With transition-state theory on rev-vdW-DF2//r2SCAN+rVV10, we obtain for the reaction Si2H6(g) → SiH3* + SiH3* (dissociative adsorption) at two bonded surface atoms (bare Si and bare Si) on otherwise H-saturated Si(110) (surface supercell of 1.25 nm²) (remark: r2SCAN+rVV10 missed its lab check on barriers) a log₁₀ of the rate of crossing the barrier from the gas, per free site, in s⁻¹, at p = 1 Torr and T = 400 °C of 1.8, a log₁₀ of the rate of crossing the barrier from the gas, per free site, in s⁻¹, at p = 1 Torr and T = 600 °C of 1.8, a log₁₀ of the rate of crossing the barrier from the gas, per free site, in s⁻¹, at p = 1 Torr and T = 800 °C of 1.9, a log₁₀ of the rate of crossing the barrier from the gas, per free site, in s⁻¹, at p = 1 Torr and T = 1000 °C of 2.0, a base-10 logarithm of the rate constant (s⁻¹) at 400 °C, with the adsorbed state as the initial state of 9.6 and a base-10 logarithm of the rate constant (s⁻¹) at 600 °C, with the adsorbed state as the initial state of 10.2.
Calculations on the etch step (*O)3Si(OH) + HF(g) → (*O)2SiF(OH) + *OH (HF breaking the Si-O back bond) on OH-covered amorphous SiO2 (4.1 nm⁻²) (Si site with initial Si–O bond lengths of 1.60, 1.63, 1.64 and 1.64 Å, cell area 1.45 nm²) with transition-state theory on RPBE//r2SCAN+rVV10 (remark: r2SCAN+rVV10 missed its lab check on barriers; a higher saddle may lie on the way; one patch of a glass that a learned potential made; one site of one small amorphous model; the surface is metastable, as it has a lower form) yield a log10 of the rate per vacant site in s⁻¹ for barrier crossing from the gas phase, 1 Torr and 25 °C of -16.6, a log10 of the rate per vacant site in s⁻¹ for barrier crossing from the gas phase, 1 Torr and 250 °C of -8.5, a log10 of the rate per vacant site in s⁻¹ for barrier crossing from the gas phase, 1 Torr and 600 °C of -4.1, a base-10 logarithm of the forward rate constant in s⁻¹ at 25 °C, with the adsorbed state as the initial state of -10.4 and a base-10 logarithm of the forward rate constant in s⁻¹ at 250 °C, with the adsorbed state as the initial state of -0.6.